tetragonal ordered Si0.5Sn0.5 [No. 119]; DFT (LDA); formation energy 0.28 eV per atom
LaAl2BO6 [R32]; MACE-MPA-0 (machine-learned potential); formation energy -2.73 eV per atom
In2PN [P-4m2]; revPBE; formation energy 0.14 eV per atom
Sc2InGaO6 [P-3m1]; SevenNet-l3i5 (machine-learned potential); formation energy -2.45 eV per atom
monoclinic ordered AlP0.25As0.5Sb0.25 [No. 6]; WC (remark: doubtful: it includes the strain energy of another functional's geometry); formation energy -0.38 eV per atom
tetragonal V3PdCu3Zn [No. 99]; DFT (LDA); formation energy -0.04 eV per atom
MoReS4 [P-6m2]; rev-vdW-DF2; formation energy -0.70 eV per atom
Co4GeSi3 [R3]; SevenNet-l3i5 (machine-learned potential); formation energy -0.53 eV per atom
orthorhombic ordered Hf0.5Zr0.5SiO4 [No. 47]; DFT (PBEsol); formation energy -2.90 eV per atom
trigonal ordered HfSe0.5Te1.5 [No. 156]; PET-OMAD-S (machine-learned potential) (remark: doubtful: it includes the strain energy of another functional's geometry); formation energy -0.83 eV per atom
monoclinic Na5AgF6 [No. 10]; DFT (LDA) (remark: doubtful: it includes the strain energy of another functional's geometry); formation energy -2.54 eV per atom
orthorhombic In3P2Sb [No. 20]; DFT (PBE); formation energy -0.16 eV per atom
monoclinic TiNb3O8 [No. 10]; rVV10; formation energy -2.86 eV per atom
hexagonal LaMn3Si2 [No. 191]; SevenNet-l3i5 (machine-learned potential); formation energy -0.46 eV per atom
hexagonal ordered InGa0.5Al0.5Se3 [No. 187]; PW91 (remark: doubtful: it includes the strain energy of another functional's geometry); formation energy -0.48 eV per atom
hexagonal Mo3Co3Ge2Si [No. 174]; DFT (LDA) (remark: doubtful: it includes the strain energy of another functional's geometry); formation energy -0.30 eV per atom